{"formula": "Sc7Au3N2", "sg": "Cmmm", "xc": "DFT (r2SCAN)", "real part of the relative permittivity at 633 nm": 5.2, "Im(ε) at 633 nm": 13}
{"formula": "LiLuCu2As2", "sg": "P-3m1", "xc": "DFT (r2SCAN)", "real part of the relative permittivity at 633 nm": 10, "Im(ε) at 633 nm": 18}